Computed values

| Formula | Space group | System | Theory | Result |
|---|---|---|---|---|
| orthorhombic Dy3Ni3Cu intermetallic | Cmcm | (021) slab | the study of adsorption in HSE06+D4 (starting from r2SCAN's structures) | E_ads(H) from HSE06+D4 -0.90 eV; CH3 adsorption energy (HSE06+D4) -0.08 eV; difference in adsorption energies (H minus CH3) at the HSE06-D4 level -0.82 eV |
| rhombohedral Nb5WOs2 intermetallic | R-3m | (10-10) slab | DFT (r2SCAN) | surface energy σ 3.04 J/m^2 |
| cubic HfRe intermetallic | Pm-3m | (110) slab | DFT (r2SCAN) | surface energy σ 2.74 J/m^2 |
| rhombohedral Al2MgGeO6 | R3 | - | DFT (r2SCAN) | shear modulus G 137 GPa; elastic modulus 341 GPa |